DFT results

4H-silicon carbide, P–Ti complex (P<sub>Si</sub>–Ti<sub>Si</sub>), 4H polytype, charge 0, spin 1/2, on the quasi-cubic site of Si and the quasi-cubic site of Si, about C1 symmetry, nucleus: Si with 4 C at 1.85 to 1.91 Å, 3.17 Å from the atom with the most spin; HSE; net spin on the atom (in its Voronoi cell): 0.011 electrons; net s spin on the atom (in its PAW sphere): 0.003 electrons; net p spin on the atom (in its PAW sphere): 0.003 electrons; net d spin on the atom (in its PAW sphere): 0.001 electrons
m-hafnium dioxide, F–Nb complex (F<sub>O</sub>–Nb<sub>Hf</sub>), charge -1, spin 1/2, on the O site with 3 Hf at a mean 2.08 Å, about C1 symmetry, nucleus: Hf with 7 O at 2.04 to 2.29 Å, 3.31 Å from the atom with the most spin; HSE (remark: this charge is never the stable one); net spin on the atom (in its Voronoi cell): -0.004 electrons; net d spin on the atom (in its PAW sphere): -0.004 electrons